Simulation summary

| Compound | Case | Theory | Remark | ω_harm [cm-1] |
|---|---|---|---|---|
| SiO2(101) (α-cristobalite, 4.9 single silanols/nm²) | band of the bend of OH bonded to Si (the lower in wavenumber of 2 such; one mode per cell) at the reacting site after the step O-SiH2I* + H2O → O-SiH2(OH)* + HI (earlier: SiH2I2 binds at O-H and loses I as HI), 1.6 nm² cell | PBEsol | such values missed their lab check in r2SCAN+rVV10; the product may have lower forms | 1050 |